Simulation summary

- H-terminated Si$_{0.5}$Ge$_{0.5}$(100)-(2×1) with one H per dimer atom, etch step (*GeH)(*Si)2SiH + Cl2(g) → (*Si)2SiHCl + *GeHCl (Cl2 breaking the Si-Ge dimer bond), silicon atom with starting bonds of 1.49 Å to hydrogen, 2.35 and 2.36 Å to silicon and 2.46 Å to germanium, losing the 2.46 Å bond, 1.22 nm² simulation cell: HSE06-D3(BJ)//r²SCAN+rVV10 (remark: not checked against measurements; one random arrangement of the alloy; the molecule's second half may instead land elsewhere or escape) E(product) − E(separated reactants) -3.23 eV
- step SiH$_4$* → SiH$_3$* + H* on hfac-precovered Ir(111) (1.9 hfac/nm²), 1.61 nm² cell, hfac: hexafluoroacetylacetonate: optB88-vdW//rev-vdW-DF2 (remark: not checked against measurements; it may split as it lands; a bond is so stretched that an adsorbate may be little more than its pieces; an adsorbed state may be short-lived) ΔE$_r$ (each adsorbed species calculated separately) -1.57 eV